Computed values

monoclinic YAl3N4 (space group Cm), vanadium at the Al position, alloy with ordered site occupancy, 2a crystallographic site with 4 adjacent nitrogen atoms, 1.95 Å away on average by HSE06 (remark: less sure for a partly filled d or f shell; the host's gap may be too narrow; this method missed its lab check) => charge-state transition level (+2/+1) referenced to the VBM 1.27 eV, charge-state transition level (+2/+1) under the CBM 2.46 eV, charge-state transition level (+1/0) referenced to the VBM 1.90 eV, charge-state transition level (+1/0) under the CBM 1.83 eV, charge-state transition level (0/-1) referenced to the VBM 3.53 eV, charge-state transition level (0/-1) under the CBM 0.20 eV
the reaction Cu(hfac)(cod)* → Cu(cyclo[CH2CH2CHCHCH2CHCHCH])(hfac)* + H* on Al-terminated θ-CuAl2(001) precovered with 15.9 Al per nm², 1.83 nm² cell, cod: 1,5-cyclooctadiene, hfac: hexafluoroacetylacetonate by r²SCAN+rVV10//rev-vdW-DF2 (remark: the same calculation in rev-vdW-DF2 missed its lab check on clean surfaces' barriers) => Ea,app (from the gas-phase reactant) -1.43 eV, TS energy shift, covered minus clean surface, gas-referenced 0.34 eV
amorphous Ga-Zn oxide (Ga:Zn = 1:1), O atom (neighbours Ga at 1.93 Å (which has 4 O), Ga at 1.94 Å (4 O), Ga at 1.97 Å (4 O), Zn at 2.20 Å (4 O); 1.89 Å from the defect) at an O vacancy (charge +2; the missing O was bonded to 2 Ga and 1 Zn; nearest metals Ga at 1.7 Å, Ga at 2.0 Å, Zn at 2.3 Å, Ga at 2.6 Å and Ga at 2.7 Å), 1 eV broadening, energy scale calibrated to ZnO's measured peak by r²SCAN with half a core hole (remark: such values missed their lab check; a learned potential made the glass) => O K-edge absorption onset at a cross section of 0.25 Mb 533.20 eV, normalized first moment of the O K-edge XAS spectrum over 528–548 eV 539.08 eV, oxygen K-edge absorption peak energy (1st of 3 peaks) 536.3 eV, hν at the 2nd of 3 O K-edge absorption maxima 538.1 eV, photon energy at the 3rd of 3 O K-edge absorption maxima 542.3 eV
a-In-Ga-O (cation ratio In:Ga = 2:1), In atom (bonded to 5 O at 2.10 to 2.17 Å), quenched structure 7, no defects by LAK on r²SCAN geometries (remark: such values missed their lab check, which had only other elements; a learned potential made the glass) => C_Q(¹¹⁵In) 219 MHz
a-InGaZnO (In:Ga:Zn = 1:4:1), Ga atom (bonded to 4 O; 2.83 Å from the defect) at an O vacancy (charge +2; the missing O was bonded to 1 In, 1 Ga and 1 Zn; nearest metals Ga at 2.4 Å, Zn at 2.6 Å, In at 2.6 Å, Ga at 2.8 Å and Ga at 2.9 Å) by LAK on r²SCAN geometries (remark: such values missed their lab check; a learned potential made the glass) => ⁷¹Ga QCC (C_Q) -11.1 MHz
4H-silicon carbide (space group P63mc), V_C–Si_C center, C_k–C_k site pair, M(q = -1) = 1 μ_B, M(q = -2) = 0 μ_B by DD-r²SCAN (remark: the same atoms are lower as another defect; it has rearranged away from the named sites; the carrier changes its orbital on the way; one vibration describes it poorly; such barriers missed their lab check, and real ones can be far lower) => classical barrier for electron capture at charge state -1 (configuration-coordinate diagram) 0.12 eV, Marcus barrier for conduction-band electron capture by the -1 charge state 0.01 eV, hole capture barrier from Marcus theory (initial charge state -2) 1.85 eV
a single Fe adatom on bare GaN(10-10) by HSE06//r²SCAN+rVV10 (remark: the same calculation in r2SCAN+rVV10 missed its lab check on barriers; the adatom is metastable, as it's lower once it enters or rearranges the surface) => hopping barrier along the easiest diffusion direction 0.551 eV, second-lowest directional hopping barrier for surface diffusion 1.639 eV
hexagonal aluminum nitride (space group P63mc), beryllium on the aluminum sublattice at a threading edge dislocation with b = 1/3⟨11-20⟩, Burgers vector 1/3⟨11-20⟩, line along [0001], glide plane (1-100), core structure: 4 ring, one defect per 10.0 Å of line by r²SCAN (remark: this method missed its lab check in Si; the clean core has a lower form, which was corrected for) => Eb to the dislocation (Eb > 0 attractive), EF − E_VBM = 0.56 eV 2.29 eV, Eb to the dislocation (Eb > 0 attractive), EF − E_VBM = 3.09 eV 1.78 eV
alpha-quartz silica (space group P3221), C_Si–Al_Si center, lowest formation energy configuration for each q by r²SCAN (remark: not checked against measurements) => relaxation volume of the defect with charge -1, electron chemical potential at the VBM -15.0 Å³, relaxation volume (charge state -1, electron reservoir at the CBM) -29.9 Å³, dE_f/dε_∥ ((001) biaxial strain, tension positive, charge state -1, EF = E_VBM) 51 meV/%, lowest slope of formation energy vs. tensile strain among defect orientations, uniaxial stress along [100], charge -1, Fermi level at the valence band maximum -15 meV/%, upper limit over orientations of the formation energy vs. tensile strain slope, uniaxial stress along [100], charge -1, Fermi energy at the valence band edge 52 meV/%
cubic (zinc blende) AlN with 6.25 cation% substitutional Ca and compensating N vacancies (2.08% of N sites), σ = 0, single SQS configuration, Al45Ca3N47 by GGA-PBEsol (remark: not checked against measurements) => relative energy (wurtzite phase = 0) 54.3 meV per formula unit
Al(CH3)3(ads) → Al(CH3)2(ads) + CH3(ads) on RhAl(110) (Al/Rh termination, Al precoverage 15.8 nm⁻²), cell cross-section 1.01 nm^2 by RPBE//rev-vdW-DF2 (remark: the surface itself rearranges) => forward activation barrier from the adsorbed reactant 0.02 eV, ETS − E(separately adsorbed products) 0.34 eV, Ea,app (from the gas-phase reactant) -0.24 eV
reaction IrCp(CO)2* → IrCp(CO)* + CO* on Ir(100) by harmonic transition-state theory on optB88-vdW//rev-vdW-DF2 (remark: the same calculation in rev-vdW-DF2 missed its lab check on barriers; it probably has a faster way to split; no saddle, as the path falls straight to the products) => log10 γ at 300 °C, γ = reaction probability per gas-surface collision 0.0